First-principles data

LAK gives Sn5PbTe6 (space group P-31m) a DOS within ~0.4 eV of EF of 0.156 states/eV per atom and an energy of mixing ΔE_mix (reference states: PbTe and SnTe, both in space group P63/mmc) of 1.856 meV/atom.

WC predicts that Zr2PtSi2 (space group Immm) has a DOS within ~0.4 eV of EF of 0.558 states/eV per atom.